Computed values

## LuSi2NbO8 in No. 82, in the ScSi2NbO8 lattice
r²SCAN results
⟨d_NN⟩: 1.715 Å
⟨d⟩ from the Lu site to its 8 NNs: 2.238 Å